Computed values

[r2SCAN+U+rVV10] BiMnF₈ (No. 44): magnetic moment = 0.00 Bohr magnetons per atom
[PBE] double perovskite Cs₂NaVCl₆ (No. 225): magnetic moment = 0.20 Bohr magnetons per atom
[r2SCAN] Zr₆Fe₁₇Ir₆ (No. 225): magnetic moment = 1.58 Bohr magnetons per atom
[r2SCAN] NaBa4Bi3O11 (I4mm): magnetic moment = 0.00 Bohr magnetons per atom